Compound  Symmetry  Case  Theory  mid-gap defect formation energy in the most favourable chemical-potential limit [eV]
Ge1 O8 Ti3  C222  Al_Ge  the study of a defect (r²SCAN, against HSE06's band edges)  0.44